BeSiP2 (Pmn21, no. 31)
functional: SevenNet-0 (machine-learned potential)
polycrystalline shear modulus in the Voigt-Reuss-Hill approximation: 21.41 GPa
E_VRH: 58.88 GPa
VRH Poisson's ratio: 0.375
longitudinal wave speed c_L in a polycrystal: 6.591 km/s
aggregate shear-wave velocity V_S: 2.949 km/s
Debye temperature derived from elastic moduli: 387.5 K

Ti2CuAl3 (P63/mmc)
functional: PET-OMat-S (machine-learned potential)
polycrystalline shear modulus in the Voigt-Reuss-Hill approximation: 87.38 GPa
E_VRH: 210.0 GPa
C11: 242.2 GPa
C12: 50.97 GPa
C13: 58.52 GPa
C33: 235.0 GPa

vanadium gold copper carbide V4AuCuC2 (P-6m2, no. 187)
functional: PET-OMAD-S (machine-learned potential)
polycrystalline shear modulus in the Voigt-Reuss-Hill approximation: 79.13 GPa
E_VRH: 208.3 GPa
C11: 301.9 GPa
C12: 141.0 GPa
C13: 127.0 GPa
C33: 306.2 GPa

ordered Cd0.8Hg0.2Te0.3S0.1Se0.6 (Pm, no. 6)
functional: PET-OMAD-S+D3(BJ) (machine-learned potential)
polycrystalline shear modulus in the Voigt-Reuss-Hill approximation: 12.79 GPa
E_VRH: 35.46 GPa
maximum phonon frequency at Γ (simulation cell): 273.9 cm^-1
energy of mixing ΔE_mix (reference states: Cd4HgS2Se3 and Cd4HgTe2Se3, both in space group R3m): 1.325 meV atom⁻¹
VRH Poisson's ratio: 0.386
longitudinal wave speed c_L in a polycrystal: 3.299 km/s

Sn4Hg2SeS2Te3 (Pm)
functional: PET-MAD-S 1.6 (machine-learned potential)
polycrystalline shear modulus in the Voigt-Reuss-Hill approximation: 11.96 GPa
E_VRH: 32.29 GPa
maximum phonon frequency at Γ (simulation cell): 260.4 cm^-1
energy of mixing ΔE_mix (reference states: Sn4Hg2S3Te3 and Sn4Hg2Se3Te3, both in space group Pm): 2.837 meV atom⁻¹
VRH Poisson's ratio: 0.350
longitudinal wave speed c_L in a polycrystal: 2.864 km/s

intermetallic VIr3 (P63/mmc, no. 194)
functional: MACE-MPA-0 (machine-learned potential)
polycrystalline shear modulus in the Voigt-Reuss-Hill approximation: 183.7 GPa
E_VRH: 468.2 GPa
C11: 658.4 GPa
C12: 212.8 GPa
C13: 206.4 GPa
C33: 553.9 GPa

sodium strontium cobalt oxide Na2SrCoO4 (I-4, no. 82)
functional: PBEsol
polycrystalline shear modulus in the Voigt-Reuss-Hill approximation: 34.68 GPa
E_VRH: 90.03 GPa
C11: 183.1 GPa
C12: 49.43 GPa
C13: 39.54 GPa
C33: 88.98 GPa

Al6P5Sb (P3m1)
functional: PET-MAD-S 1.6 (machine-learned potential)
polycrystalline shear modulus in the Voigt-Reuss-Hill approximation: 41.26 GPa
E_VRH: 104.3 GPa
C11: 132.5 GPa
C12: 46.06 GPa
C13: 38.24 GPa
C33: 153.4 GPa

manganese silicide Mn3Si (Pmmn, no. 59)
functional: PET-OMat-S (machine-learned potential)
polycrystalline shear modulus in the Voigt-Reuss-Hill approximation: 54.50 GPa
E_VRH: 142.8 GPa
VRH Poisson's ratio: 0.311
longitudinal wave speed c_L in a polycrystal: 5.288 km/s
aggregate shear-wave velocity V_S: 2.772 km/s
Debye temperature derived from elastic moduli: 411.4 K

NaLi3Ti4Ir4Sn4 (P-43m)
functional: MACE-MPA-0 (machine-learned potential)
polycrystalline shear modulus in the Voigt-Reuss-Hill approximation: 54.27 GPa
E_VRH: 145.6 GPa
maximum phonon frequency at Γ (simulation cell): 405.7 cm^-1
energy of mixing ΔE_mix (reference states: LiTiIrSn and NaTiIrSn, both in space group F-43m): 7.256 meV atom⁻¹
VRH Poisson's ratio: 0.341
longitudinal wave speed c_L in a polycrystal: 4.837 km/s

strontium rhodium antimonide Sr2Rh3Sb4 (Fmmm, no. 69)
functional: MACE-MPA-0 (machine-learned potential)
polycrystalline shear modulus in the Voigt-Reuss-Hill approximation: 21.64 GPa
E_VRH: 55.73 GPa
VRH Poisson's ratio: 0.288
longitudinal wave speed c_L in a polycrystal: 3.174 km/s
aggregate shear-wave velocity V_S: 1.733 km/s
Debye temperature derived from elastic moduli: 197.1 K

Rb2CaSn (Cmcm)
functional: PET-OMAD-S (machine-learned potential)
polycrystalline shear modulus in the Voigt-Reuss-Hill approximation: 2.78 GPa
E_VRH: 7.58 GPa
maximum phonon frequency at Γ (simulation cell): 225.3 cm^-1
VRH Poisson's ratio: 0.364
longitudinal wave speed c_L in a polycrystal: 2.146 km/s
aggregate shear-wave velocity V_S: 0.993 km/s